Calculated properties

DFT-PBEsol run on BaMgF4 (Cmc21), Cu substituting for Mg, 1 in 4 finished: substitution energy = 6.23 eV
N12 run on Mg3MnO4 (Cmmm), Ni substituting for Mn, 1 in 8 (remark: doubtful: it includes the strain energy of another functional's geometry) finished: substitution energy = 0.90 eV
TM run on V2CS (R-3m), selenium dopant on a sulfur site, sublattice concentration 1/7 (remark: doubtful: it includes the strain energy of another functional's geometry) finished: substitution energy = 0.77 eV
DFT-r2SCAN run on Bi3TeSe3 (P2_1/m), lead dopant on a bismuth site (next to 4 Se and 2 Te), sublattice concentration 1/12 finished: substitution energy = -0.84 eV
DFT-PBEsol run on Ti2Rh6B (Fm-3m), Ta substituting for Ti, 1 in 8 finished: substitution energy = 0.28 eV
DFT-HSE06 run on Si3GeSn2 (P3m1), aluminum dopant on a silicon site (site 5 of 6), sublattice concentration 1/18 (remark: doubtful: it includes the strain energy of another functional's geometry) finished: substitution energy = 0.25 eV
DFT-r2SCAN run on Sc12TiAl3 (P4/mmm), lanthanum dopant on a scandium site (site 1 of 5), sublattice concentration 1/24 finished: substitution energy = 0.30 eV
TM run on CaPd3Si2 (Imm2), tantalum dopant on a calcium site (site 2 of 2), sublattice concentration 1/6 (remark: doubtful: it includes the strain energy of another functional's geometry) finished: substitution energy = 3.09 eV